Computed values

With transition-state theory on rev-vdW-DF2//r²SCAN+rVV10, we obtain for the reaction MoO2Cl2 → MoO2Cl* + Cl* at a full inhibitor layer of (dimethylamino)trimethylsilane (bound by SiMe3(NMe2) → SiC5H14N* + ½ H2; 1.9 per nm²) on clean (0001) surface of ruthenium (cell footprint 1.57 nm², gas pressure set to 10 Pa) (remark: not checked against measurements; a lower path may exist; from a constrained structure, not a true saddle; the inhibitors move aside, over an unknown barrier; the rate leaves out the wait in a deeper state, so may be far too fast; the top may be a constrained point on the way into the layer; with estimated vibrations) an Arrhenius activation energy for reaction from the adsorbed state (400 °C) of 0.41 eV, a lg(k/s⁻¹) for the reaction starting from the adsorbed state, 400 °C of 10.0, a log10 of the reverse rate constant in s⁻¹ at 400 °C of -3.4 and a log10 of the reaction probability per impingement at T = 400 °C of -2.8. With transition-state theory on ωB97M-V//r²SCAN+rVV10, we obtain for the reaction Ru(tmm)(CO)3 → Ru(tmm)(CO)2* + CO (Ru(tmm)(CO)3 = tricarbonyl(trimethylenemethane)ruthenium) at a full inhibitor layer of dichlorodimethylsilane (bound by SiMe2Cl2 + H* → SiC2H6Cl* + HCl; 2.6 per nm²), less one molecule per cell, on amorphous Si3N4 with 4.3 NH2 and 4.3 NH per nm² (1.16 nm² cell, gas at 10 Pa) (remark: not checked against measurements; an unconfirmed saddle; its edge-sharing tetrahedra may be unusually reactive; one patch of a glass that a learned potential made; the slab has a lower form; with estimated vibrations) an Arrhenius activation energy for reaction from the adsorbed state (250 °C) of 1.71 eV, a lg(k/s⁻¹) for the reaction starting from the adsorbed state, 250 °C of -3.0, a log10 of the reverse rate constant in s⁻¹ at 250 °C of 6.7 and a log10 of the reaction probability per impingement at T = 250 °C of -15.4. With transition-state theory on ωB97M-V//r²SCAN+rVV10, we obtain for the reaction O-H* + HfCp(NMe2)3 → O-Hf(C5H5)(NMe2)2* + HNMe2 (HfCp(NMe2)3 = (cyclopentadienyl)tris(dimethylamido)hafnium) at a full inhibitor layer of acetylacetone (enol) (bound by Hacac + OH* → C5H7O2* + H2O; 3.3 per nm²) on a-HfO2 with an OH site density of 6.7 sites/nm² (cell footprint 1.19 nm², gas pressure set to 10 Pa) (remark: not checked against measurements; a higher saddle may lie on the way; a surface atom is drawn up, over an unknown barrier; an unconfirmed saddle; one patch of a glass that a learned potential made; with estimated vibrations) an Arrhenius activation energy for reaction from the adsorbed state (250 °C) of 2.44 eV, a lg(k/s⁻¹) for the reaction starting from the adsorbed state, 250 °C of -15.4, a log10 of the reverse rate constant in s⁻¹ at 250 °C of 4.7 and a log10 of the reaction probability per impingement at T = 250 °C of -27.2. Calculations on the reaction OH* + BuSH → SBu* + H2O (BuSH = butanethiol) on amorphous SiO2 with 4.1 OH per nm² (1.45 nm² cell, gas at 10 Pa) with transition-state theory on HSE06-D3(BJ)//r²SCAN+rVV10 (remark: r2SCAN+rVV10 missed its lab check on sticking probabilities; one patch of a glass that a learned potential made; the slab has a lower form) yield an Arrhenius activation energy for reaction from the adsorbed state (250 °C) of 1.56 eV, a lg(k/s⁻¹) for the reaction starting from the adsorbed state, 250 °C of -3.1, a log10 of the reverse rate constant in s⁻¹ at 250 °C of 9.5 and a log10 of the reaction probability per impingement at T = 250 °C of -11.7. Calculations on the reaction Hf(OtBu)4 → C16H35HfO4* + H* (by C-H scission; Hf(OtBu)4 = tetrakis(tert-butoxo)hafnium) at a full inhibitor layer of acetic acid (bound by AcOH → C2H3O2* + ½ H2; 7.4 per nm²), less one molecule per cell, on clean (110) surface of tungsten (cell footprint 1.48 nm², gas pressure set to 10 Pa) with transition-state theory on rev-vdW-DF2//r²SCAN+rVV10 (remark: not checked against measurements; a higher saddle may lie on the way; with estimated vibrations) yield an Arrhenius activation energy for reaction from the adsorbed state (250 °C) of 3.19 eV, a lg(k/s⁻¹) for the reaction starting from the adsorbed state, 250 °C of -21.0 and a log10 of the reaction probability per impingement at T = 250 °C of -38.0. Calculations on the reaction O-H* + Hf(NMe2)4 → O-Hf(NMe2)3* + HNMe2 (Hf(NMe2)4 = tetrakis(dimethylamido)hafnium) at a full inhibitor layer of (dimethylamino)trimethylsilane (bound by SiMe3(NMe2) + H* → SiC3H9* + C2H7N; 2.7 per nm²), less one molecule per cell, on a-Al2O3 with an OH site density of 7.2 sites/nm² (cell footprint 1.11 nm², gas pressure set to 10 Pa) with transition-state theory on rev-vdW-DF2//r²SCAN+rVV10 (remark: not checked against measurements; one patch of a glass that a learned potential made; the slab has a lower form; with estimated vibrations) yield an Arrhenius activation energy for reaction from the adsorbed state (250 °C) of 0.42 eV, a lg(k/s⁻¹) for the reaction starting from the adsorbed state, 250 °C of 4.6, a log10 of the reverse rate constant in s⁻¹ at 250 °C of 6.6 and a log10 of the reaction probability per impingement at T = 250 °C of -6.9. Calculations on the reaction Ru(chd)(CO)3 → C9H7O3Ru* + H* (by C-H scission; Ru(chd)(CO)3 = tricarbonyl(1,3-cyclohexadiene)ruthenium) on bare Pt(111) (1.07 nm² cell, gas at 10 Pa) with transition-state theory on r²SCAN+rVV10 (remark: this method missed its lab check on sticking probabilities; its electronic state is in doubt; the adsorbed molecule has a nearly broken bond; with estimated vibrations) yield an Arrhenius activation energy for reaction from the adsorbed state (250 °C) of 0.60 eV, a log10 of the frequency factor for reaction of the adsorbed molecule in s⁻¹ at 250 °C of 13.0 and a lg(k/s⁻¹) for the reaction starting from the adsorbed state, 250 °C of 7.3. With transition-state theory on rev-vdW-DF2//r²SCAN+rVV10, we obtain for the reaction [C2H5O]* + HfCl4 → Cl* + [C2H5O]HfCl3 at a full inhibitor layer of ethanol (bound by EtOH → C2H5O* + ½ H2; 5.4 per nm²), less one molecule per cell, on clean (0001) surface of cobalt (cell footprint 1.47 nm², gas pressure set to 10 Pa) (remark: not checked against measurements; from a constrained structure, not a true saddle; the reference layer relaxed to a lower form; the top may be a constrained point on the way into the layer; with estimated vibrations) an Arrhenius activation energy for reaction from the adsorbed state (250 °C) of 0.44 eV, a lg(k/s⁻¹) for the reaction starting from the adsorbed state, 250 °C of 9.4 and a log10 of the reaction probability per impingement at T = 250 °C of -5.3. Calculations on the reaction O-H* + Ru(dmbd)(CO)3 → O-Ru(CO)3(dmbd·H)* (Ru(dmbd)(CO)3 = tricarbonyl(2,3-dimethylbutadiene)ruthenium) on a-Ta2O5 with an OH site density of 4.7 sites/nm² (cell footprint 1.27 nm², gas pressure set to 10 Pa) with transition-state theory on r²SCAN+rVV10 (remark: this method missed its lab check on sticking probabilities; a lower path may exist; one patch of a glass that a learned potential made; the slab has a lower form) yield an Arrhenius activation energy for reaction from the adsorbed state (250 °C) of 0.81 eV, a log10 of the frequency factor for reaction of the adsorbed molecule in s⁻¹ at 250 °C of 11.9, a lg(k/s⁻¹) for the reaction starting from the adsorbed state, 250 °C of 4.1, a log10 of the reverse rate constant in s⁻¹ at 250 °C of 4.7 and a log10 of the gross forward rate per site in s⁻¹ at 250 °C, not corrected for the reverse reaction of 0.2. With transition-state theory on r²SCAN+rVV10, we obtain for the reaction [C4H7O]* + Mo(PhEt)2 → [C4H7O]Mo(PhEt)* + PhEt (Mo(PhEt)2 = bis(ethylbenzene)molybdenum) at a full inhibitor layer of butanal (bound by butanal → C4H7O* + ½ H2; 5.6 per nm²), less one molecule per cell, on clean TiN(100) (cell footprint 1.78 nm², gas pressure set to 10 Pa) (remark: not checked against measurements; from a constrained structure, not a true saddle; the true top may be higher; with estimated vibrations) an Arrhenius activation energy for reaction from the adsorbed state (250 °C) of 1.33 eV, a log10 of the frequency factor for reaction of the adsorbed molecule in s⁻¹ at 250 °C of 12.8, a lg(k/s⁻¹) for the reaction starting from the adsorbed state, 250 °C of 0.0 and a log10 of the reaction probability per impingement at T = 250 °C of -14.9. Calculations on the reaction PH3 → PH2* + H* (opening one of the surface's Si-Si bonds) on Si(100)-(2×1) with H-Si-Si-H surface dimers (one H per dimer atom) (cell footprint 1.18 nm², gas pressure set to 10 Pa) with transition-state theory on rev-vdW-DF2//r²SCAN+rVV10 (remark: this method missed its lab check on sticking probabilities) yield an Arrhenius activation energy for reaction from the adsorbed state (250 °C) of 1.42 eV, a lg(k/s⁻¹) for the reaction starting from the adsorbed state, 250 °C of -2.3, a log10 of the reverse rate constant in s⁻¹ at 250 °C of -2.5 and a log10 of the gross forward rate per site in s⁻¹ at 250 °C, not corrected for the reverse reaction of -11.1. With transition-state theory on rev-vdW-DF2//r²SCAN+rVV10, we obtain for the reaction [C4H10O3P]H* + Hf(NMe2)4 → [C4H10O3P]Hf(NMe2)3* + HNMe2 (Hf(NMe2)4 = tetrakis(dimethylamido)hafnium) at a full inhibitor layer of butylphosphonic acid (bound by BuPO3H2 → PC4H10O3* + H*; 3.8 per nm²) on clean C54-TiSi2(001) (cell footprint 1.57 nm², gas pressure set to 10 Pa) (remark: not checked against measurements; from a constrained structure, not a true saddle; other bonds change too; the slab has a lower form; the top may be a constrained point on the way into the layer; with estimated vibrations) an Arrhenius activation energy for reaction from the adsorbed state (250 °C) of 0.35 eV, a lg(k/s⁻¹) for the reaction starting from the adsorbed state, 250 °C of 5.2, a log10 of the reverse rate constant in s⁻¹ at 250 °C of 7.7 and a log10 of the reaction probability per impingement at T = 250 °C of -8.0.